r2SCAN meta-GGA run on InB3N4 (space group Cm, no. 8) finished: CBM effective mass = 0.39 m0
HLE16 run on Cd2CuInS4 (space group I-42m) finished: CBM effective mass = 0.25 m0
r2SCAN meta-GGA run on MgHg2ZnSe4 (space group P-42m, no. 111) finished: CBM effective mass = 0.08 m0
GAM run on PbSnSTe (space group P2/m) (remark: doubtful) finished: CBM effective mass = 0.15 m0
TASK run on CrGe2 (space group P6222, no. 180) (remark: doubtful) finished: CBM effective mass = 1.20 m0
HSE06 hybrid DFT run on NaScSSe (space group P3m1, no. 156) (remark: doubtful) finished: CBM effective mass = 1.13 m0
r2SCAN+D3(BJ)-ATM run on K2PdS2 (space group Cmc21, no. 36) finished: CBM effective mass = 0.80 m0
DFT (PBEsol) run on MgBeZn2O4 (space group I-42m) finished: CBM effective mass = 0.29 m0
HLE16 run on SrHSI (space group P63mc, no. 186) finished: CBM effective mass = 1.05 m0
DFT (PBEsol) run on KRbLiVTe4 (space group I-4, no. 82) finished: CBM effective mass = 1.08 m0
r2SCAN+D3(BJ) run on Sc2H2ClBr3 (space group P3m1) (remark: doubtful) finished: CBM effective mass = 1.98 m0
revTPSS run on Li2BaAsP (space group I4mm, no. 107) (remark: doubtful: the gap is so narrow that the bands may be inverted) finished: CBM effective mass = 0.37 m0
r2SCAN meta-GGA run on Ba4SeSH4 (space group Cmmm, no. 65) finished: CBM effective mass = 0.52 m0
DFT (PBEsol) run on Cu2MgSiO4 (space group C2/m) finished: CBM effective mass = 0.51 m0
DFT (PBEsol) run on Na2PbSnCl6 (space group R3, no. 146) (remark: doubtful) finished: CBM effective mass = 1.02 m0
MN15-L run on Rb6Te2SeS (space group P3, no. 143) finished: CBM effective mass = 0.33 m0
MVS run on CdTiN2 (space group R-3m) finished: CBM effective mass = 1.16 m0
DFT (PBEsol) run on Sr2ZnCdO2S2 (space group Cm, no. 8) finished: CBM effective mass = 0.26 m0
r2SCAN meta-GGA run on LuGaSe2 (space group Pm, no. 6) finished: CBM effective mass = 0.21 m0
r2SCAN meta-GGA run on Rb4HgSb2 (space group R-3m) finished: CBM effective mass = 0.26 m0
DFT-LDA run on SnSiO4 (space group Pnc2) finished: CBM effective mass = 0.28 m0
mTASK run on SnHfSi2O8 (space group Cmm2) finished: CBM effective mass = 0.43 m0
r2SCAN meta-GGA run on BeCdZn2Se4 (space group R3m) finished: CBM effective mass = 0.14 m0
r2SCAN meta-GGA run on MgIn2GeO6 (space group R3, no. 146) finished: CBM effective mass = 0.26 m0